Simulation summary

- single Co adatom on the Au(111) surface: r2SCAN+rVV10 (remark: this method missed its lab check on metal adatoms) adatom binding energy relative to the free atom (negative = bound) -3.104 eV
- MgO, point defect As_O, q = +1, S = 2/2, without phonon–carrier scattering, n_def = 1×10²⁰ cm⁻³: PBEsol (partly with r2SCAN force constants) + T-matrix and Boltzmann transport (remark: the same calculation in r2SCAN missed its lab check on dopants that give free carriers; leaves out scattering by the defect's spin or reorientation) lattice thermal conductivity κ_L at 300 K in the mass-only approximation for defect scattering 45.2 W/(m K)
- Si (Fd-3m, cubic), ordered alloy with Ge substituting for 1 of 32 Si atoms, Si31Ge (I-43m), uncharged cell, pure shear stress on (111) along [11-2], other stresses zero: r²SCAN (remark: not checked against measurements; earlier instabilities weren't tested) theoretical shear strength at the first true-stress peak 9.33 GPa, engineering shear strain γ at the ideal shear strength 38.5 %, change in ideal shear strength relative to the pure host -1.4 %
- a-InGaZnO4 (6.9 OH/nm²), tricarbonyl(trimethylenemethane)ruthenium adsorbed on a full inhibitor layer of butanethiol (bound by BuSH + OH* → C4H9S* + H2O; 5.2 per nm²), less one molecule per cell,, 1.16 nm² supercell, gas pressure 10 Pa: transition-state theory on rev-vdW-DF2//r2SCAN+rVV10 (remark: not checked against measurements; one patch of a glass that a learned potential made; the slab has a lower form; with estimated vibrations) log₁₀ of the equilibrium fractional surface coverage of the undissociated molecule at 250 °C, reactions excluded -10.5
- rutile SnO2 (P4_2/mnm, tetragonal), point defect O_i, charge 0, atom: Sn with 7 O at 2.01 to 2.20 Å, 2.2 Å from the defect: HSE06 ΔSCF on r2SCAN geometries (remark: such values missed their lab check, which had only other elements) Sn 3d BE shift vs. pristine crystal 0.21 eV
- amorphous indium gallium oxide with an atomic In:Ga ratio of 1:1, Ga atom (bonded to 4 O; 3.46 Å from the defect) at an O vacancy (charge +2; the missing O was bonded to 2 In and 1 Ga; nearest metals In at 2.2 Å, In at 2.2 Å, Ga at 2.3 Å, Ga at 3.5 Å and Ga at 3.5 Å): r²SCAN (remark: such values missed their lab check; a learned potential made the glass) ⁷¹Ga C_Q 17.5 MHz, asymmetry parameter η of the electric field gradient tensor 0.79
- a-InGaZnO (In:Ga:Zn = 5:1:6), In atom (bonded to 5 O; 2.60 Å from the defect) at interstitial H (charge -1; as a hydroxyl; nearest metals In at 2.6 Å, Zn at 2.6 Å, In at 2.7 Å, Zn at 2.7 Å and In at 2.8 Å): HSE06 on r2SCAN geometries (remark: such values missed their lab check, which had only other elements; a learned potential made the glass; the structure isn't a minimum in HSE06; it may ionize in a larger cell; metals trap two of the electrons, and in HSE06 such forms are almost never as stable as charge +1; the sign means little, as η is near 1) ¹¹⁵In quadrupolar coupling constant C_Q 292 MHz
- dissociation of Si(SiH3)Cl3⁺ into SiCl3⁺ and SiH3 in the gas phase: ωB97M-V//ωB97X-D3(BJ) (remark: not checked against measurements) dissociation energy D_0 1.37 eV